Within r2SCAN meta-GGA, Al3MgNi (P21/m) is found to have an absorption of a small sphere in water (400 to 700 nm) of 11 μm²/μm³ and an absorption of a small sphere in water (700 to 1350 nm) of 3.7 μm²/μm³.
Within r2SCAN meta-GGA, Al10Ru2Y (Cmcm) is found to have an electrons per atom (filled shells, Y 4d) of 2.2, a band centre from the Fermi level (filled shells, Y 4d) of -2.52 eV, an electrons per atom (filled shells, Ru 4d) of 7.7, a band centre from the Fermi level (filled shells, Ru 4d) of -2.74 eV, an electrons per atom (filled shells, Al 3p) of 2.1 and a band centre from the Fermi level (filled shells, Al 3p) of -3.97 eV.
CoCuNi2 (R3m) was studied in r2SCAN meta-GGA, where its site moments (Co) equals 1.98 μB.
Within r2SCAN meta-GGA, Pd6SiY2 (R-3m) is found to have a permittivity at 633 nm (ε1) of 4.8 and a permittivity at 633 nm (ε2) of 22.
Y8SiAs4S3 (R-3m) was studied in r2SCAN meta-GGA, where its energy of formation equals -1.91 eV per atom.
B2 MnNi was studied in r2SCAN meta-GGA, where its mean Bader charge (Mn) equals 0.59 e and its mean Bader charge (Ni) equals -0.59 e.
SrZrPt2 (P4/mmm) was studied in r2SCAN meta-GGA, where its bulk modulus equals 96 GPa.
Within r2SCAN meta-GGA, CaCuPdZn (R3m) is found to have a colour CIELAB (L*) of 80, a colour CIELAB (a*) of 5, a colour CIELAB (b*) of 4 and a colour CIELAB (C*) of 6.
Within r2SCAN meta-GGA, AgLa12Ni6 (Im-3) is found to have a mean Bader basin volume (La) of 28.5 Å³, a mean Bader basin volume (Ni) of 22.5 Å³ and a mean Bader basin volume (Ag) of 40.2 Å³.
Within r2SCAN+U, Cr5NiO9 (P-3) is found to have an electron mass (in the ab plane) of 2.4 m_e.
Within r2SCAN meta-GGA, ordered Ta2.5Nb2.5W (C2/m) is found to have a states at the Fermi level per eV per atom of its element (Ta 5d) of 0.93, a states at the Fermi level per eV per atom of its element (Nb 4d) of 0.99 and a states at the Fermi level per eV per atom of its element (W 5d) of 0.71.
Within r2SCAN+rVV10, K3NbS4 (Pnma) is found to have an electron mass (along a) of 1.8 m_e, an electron mass (along c) of 2.6 m_e and an electron mass (along b) of 3.6 m_e.
GaIrMgRh (F-43m) was studied in r2SCAN meta-GGA, where its theoretical band gap equals 0.00 eV.
Within r2SCAN meta-GGA, Sc3SiN (P4/mbm) is found to have a magnetisation of 0.10 T and a spin polarisation at Fermi level of -15 %.
V2MoTe2Se4 (P3m1) was studied in r2SCAN+rVV10, where its states at Fermi level with spin-orbit coupling equals 0.22 per eV per atom.
GePd5Sn (P4/mmm) was studied in r2SCAN meta-GGA (remark: metallic, and in good metals electrons carry most of the heat), where its electronic thermal conductivity by Wiedemann Franz at 300 K equals 60 W/(m K), its bulk over shear modulus equals 2.67, its longitudinal sound speed equals 4.81 km/s, its transverse sound speed equals 2.40 km/s, its mean sound speed equals 2.69 km/s, its Debye temperature equals 318 K and its minimum lattice thermal conductivity equals 0.84 W/(m K).